We ran PBEsol on the (100) facet of tetragonal BeCd3Te4 [I-42m, no. 121] (film thickness 12.5 Å) and found that its ionisation energy is 5.45 eV.

When PbCO2Cl [C2/m] is calculated with r2SCAN, the calculated band gap is 3.27 eV.